Simulation summary

| formula | system | method | remark | Gibbs free energy of the reactant complex relative to the separated reactants at 25 °C [kJ mol⁻¹] | first transition-state free energy referenced to the reactants at infinite separation (silicon–fluorine bond formation, 25 °C) [kJ mol⁻¹] | Gibbs free energy of the first intermediate (adduct) relative to the separated reactants at 25 °C [kJ mol⁻¹] | Gibbs free energy of the second transition state (H transfer) relative to the separated reactants at 25 °C [kJ mol⁻¹] | ΔG(separated reactants → adduct Int2) at 25 °C [kJ mol⁻¹] | Gibbs free energy of the product complex relative to the separated reactants at 25 °C [kJ mol⁻¹] |
|---|---|---|---|---|---|---|---|---|---|
| scission of the Si-N bond of Si(NH2)2(OH)-NHSiH3 (a Si3N4 model cluster) by HF2⁻ in aqueous solution | no added explicit waters, c(etchant) = 1 mol dm⁻³, via an associative pathway | ωB97M-V/SMD//B3LYP-D4 | this method missed its lab check; with so few waters the separated reactants lie too high, so the etchant seems too reactive | 6.6 | 58.8 | -16.6 | 53.5 | 14.7 | -38.9 |